DFT results

1. Pt4Ag, (101) surface slab, film thickness ~10 Å, {531}-oriented with respect to the parent cubic axes, Rh in place of the outermost Pt: BEEF-vdW (remark: doubtful) net spin moment 0.2 μ_B/atom
2. CsCl-type DyCd, (110)-oriented surface, 5.3 Å thin film: DFT-PBEsol net spin moment 2.4 μ_B/atom
3. Co3CuO in Pm-3m: LDA+U net spin moment 0.8 μ_B/atom
4. U2PN2 in P-3m1: DFT-HSE06 net spin moment 0.6 μ_B/atom
5. Cs2IrFCl5 in I4mm, (100) surface, 14.2 Å film: DFT-HSE06 net spin moment 0.1 μ_B/atom
6. Fe2CoNi3 in Cmmm, (100)-oriented surface, 3.5 Å thin film: DFT-HSE06 net spin moment 1.9 μ_B/atom
7. Ru2Ni2Cu3 in R3m, (11-20)-oriented surface, 3.9 Å thin film: DFT-HSE06 (remark: doubtful) net spin moment 0.7 μ_B/atom
8. Cu2Ni3Pd2 in Cm: DFT-PBEsol net spin moment 0.3 μ_B/atom
9. Ni5Si in Pmmn, (010)-oriented surface, 10.9 Å thin film: WC net spin moment 0.2 μ_B/atom
10. Rh6CoCuGa8 in I4/mmm: DFT-r2SCAN net spin moment 0.1 μ_B/atom
11. FeGa2Al6 in P-62m, (10-10)-oriented surface, 6.1 Å thin film: DFT-PBEsol net spin moment 0.1 μ_B/atom
12. Ti4CoZn3 in P4/mmm, (110) surface, 4.3 Å film: PBEsol+SOC net spin moment 0.4 μ_B/atom
13. InSnCrF6 in P3, two-dimensional (2D) nanosheet, 2-layer: LDA+U net spin moment 0.3 μ_B/atom
14. Ba2UMnS5O in I4mm: SOGGA net spin moment 0.5 μ_B/atom
15. Co2PdNi in I-4m2, (100)-oriented surface, 5.4 Å thin film: BLYP net spin moment 1.2 μ_B/atom
16. L12 Fe3Ni, (111)-oriented surface, 4.0 Å thin film: DFT-PBEsol net spin moment 2.2 μ_B/atom
17. Tl2MnSnCl6 in R-3, (11-20)-oriented surface, 3.7 Å thin film: r²SCAN+rVV10 (remark: not the ground state) net spin moment 0.5 μ_B/atom
18. PtNi6Zn2 in C2/m, (100)-oriented surface, 3.8 Å thin film: DFT-HSE06 net spin moment 0.6 μ_B/atom
19. MgFe6Ge6 in P6/mmm: DFT-PBEsol net spin moment 0.6 μ_B/atom
20. TaFeGe in P63mc: DFT-PBEsol net spin moment 0.3 μ_B/atom
21. NiI3 in R-3, sheet, 2 layers: r²SCAN+rVV10 net spin moment 0.3 μ_B/atom
22. CsVMo2O8 in P-3m1, (10-10) surface, 4.9 Å film: DFT (LDA) net spin moment 0.2 μ_B/atom
23. HfTi2VSe8 in P2/m, two-dimensional (2D) nanosheet, 2-layer: HSE06+D3(BJ) net spin moment 0.1 μ_B/atom
24. CoPd3Zr2Si4 in C222: LDA+SOC net spin moment 0.1 μ_B/atom
25. Fe6SiSnGe in P-6: WC net spin moment 1.4 μ_B/atom
26. LuFeO3 orthoferrite: HSE12s net spin moment 1.0 μ_B/atom; vs measured: saturation moment per atom = 0.0108 μB (orthoferrite, in a saturating field, weak ferromagnetic moment of canted antiferromagnet)
27. Cu3GeO4, (010) film, about 11 Å thick (on the ordered crystal's own axes), with Se for the outermost O: HSE12s net spin moment 0.1 μ_B/atom
28. FeCoGa in I4mm, (100)-oriented surface, 5.7 Å thin film: HSE12s net spin moment 1.6 μ_B/atom
29. CoC4N2H8O4 in C2/m, two-dimensional (2D) nanosheet, layer number N = 1: r²SCAN+rVV10 net spin moment 0.2 μ_B/atom
30. USeTe in Pnma, (110) surface, 3.7 Å film: DFT (LDA) net spin moment 0.7 μ_B/atom
31. Na2Li3RuO4 in C2: DFT-r2SCAN net spin moment 0.3 μ_B/atom
32. Na3SmBr6 in R-3: PBEsol+SOC net spin moment 0.5 μ_B/atom